{"compound": "TiN", "space_group": "Fm-3m", "system": "S migration by the interstitial mechanism, at rest S takes a site of N and pushes that atom out, at the highest saddle for diffusion in three dimensions, S next to 2 N and 2 Ti", "method": "r2SCAN", "closest S-N contact [angstrom]": 1.79, "closest S-Ti contact [angstrom]": 2.10, "S offset from the nearest ideal N position [angstrom]": 1.50, "S jump distance [angstrom]": 1.55}